When triclinic C₁₀H₁₂Sb₂O₄ (P1̄, no. 2) is calculated with r²SCAN+D3(BJ), the mean electron mass is 1.57 electron masses.

When orthorhombic Ba₂TiOS₃ (Immm, no. 71) (on the lattice of Ba2HfOS3) is calculated with SevenNet-0+D3(BJ) (machine-learned potential), the shear modulus (Hill average) is 25.72 GPa, the Young's modulus (Hill average) is 65.32 GPa, the Poisson's ratio (Hill average) is 0.270, the longitudinal speed of sound in a polycrystal is 4.337 km/s, the transverse speed of sound in a polycrystal is 2.434 km/s and the elastic Debye temperature is 280.5 K.

When RbHg2ScTe4 (I222) (+2.25% shear strain between [010] and [100]) is calculated with GGA-PBEsol, the mean electron mass is 0.48 electron masses.

We ran HSE06+D3 on trigonal AlSBr (P3m1, no. 156) and found that its volume is 26 Å³ per atom.

We ran HSE on orthorhombic LaZn₄Ga₂ (Cmmm, no. 65) (at 10 GPa) and found that its density of states within about 0.2 eV of the Fermi level is 0.244 states/eV per atom.

We ran HSE on orthorhombic CoZn (Pmmn, no. 59) (on the lattice of PdZn) and found that its calculated band gap is 0.0 eV.

When monoclinic Ir₂AuCu₂₁ (P2/m, no. 10) is calculated with PET-OMat-S (machine-learned potential) (remark: without LO-TO splitting), the top optical phonon is 233 cm⁻¹.

We ran r²SCAN on rhombohedral NiAg₂Mn₂O₆ (R3, no. 146) and found that its net moment is 0.2 μB per atom.

We ran MN12-SX on tetragonal MgPt₆Ga (P4/mmm, no. 123) and found that its density of states within about 0.2 eV of the Fermi level is 0.474 states/eV per atom.

We ran HSE on SrMg2Ti2O7 (P1) and found that its calculated band gap is 3.8 eV.

We ran HSE06+D3 on C20H8O2 (P21/c) and found that its density is 1.576 g/cm³, its mean distance to the nearest neighbour is 1.217 Å, its lattice constant a is 8.695 Å, its lattice constant b is 4.513 Å, its lattice constant c is 16.25 Å and its β of the conventional cell is 112.1 °.

We ran GGA-PBEsol on trigonal Ga₃SbAs₄ (P3m1, no. 156) (on the lattice of Ga3AlAs4) and found that its density of states within about 0.2 eV of the Fermi level is 0.360 states/eV per atom.

We ran optB86b-vdW on tetragonal RbSiTe₂ (I4/mcm, no. 140) (remark: doubtful: it includes the strain energy of another functional's geometry) and found that its energy of formation is -0.4 eV per atom.

We ran LMBJ on β-tridymite silicon dioxide and found that its mean electron mass is 0.60 electron masses. In the lab, SiO2 (amorphous) shows an electron mass of 0.5 m_e (film, tunnelling effective mass, thermally grown thin oxide, Fowler-Nordheim tunnelling).

When triclinic Ta₂SnS₆ (P1, no. 1) (P1 order) is calculated with SG4 (remark: doubtful: it includes the strain energy of another functional's geometry), the energy relative to the C2/m order is 32.59 meV/atom.

When monoclinic SrPbHgO₂Cl₂ (Cm, no. 8) is calculated with GGA-PBEsol, the lowest optical phonon at the zone centre (negative if imaginary) is 58.40 cm⁻¹, the mean electronic relative permittivity is 4.504 and the long-wavelength refractive index (mean over directions) is 2.122.

We ran r²SCAN on orthorhombic V₅Si (Cmmm, no. 65) and found that its longest distance from Si to its first shell of neighbours is 3.125 Å.

When 4H-gallium(II) selenide is calculated with r²SCAN+D3(BJ), the mean electron mass is 0.14 electron masses. Experiment gives GaSe (phase not stated) an electron mass of 0.17 m_e (in the basal plane, direct-gap conduction band minimum).

We ran HSE on thortveitite-type magnesium pyroarsenate and found that its calculated smallest direct gap is 5.394 eV, its hole mass (harmonic mean over directions) is 1.318 m_e and its median energy of the optical transitions is 12.60 eV.

We ran r²SCAN on monoclinic NbMoCr₃C₂ (Cm, no. 8) (-2% uniaxial strain along [001]) and found that its volume is 11 Å³ per atom.

We ran r²SCAN on Zr4PtIn3 (P4/mmm) and found that its energy of formation is -0.6 eV per atom.

We ran r²SCAN+SOC on TaW2 (P63/mmc) and found that its density of states within about 0.4 eV of the Fermi level is 0.723 states/eV per atom.

When C14H8Hg2I4S6 (P-1) (+1.5% biaxial strain in the (001) plane) is calculated with rVV10 (remark: doubtful), the hole mass (harmonic mean over directions) is 1.636 m_e.

When hexagonal Mn₅Co (P6̄2m, no. 189) (+4.5% shear strain between [0001] and [11-20]) is calculated with LDA, the density of states within about 0.2 eV of the Fermi level is 1.259 states/eV per atom.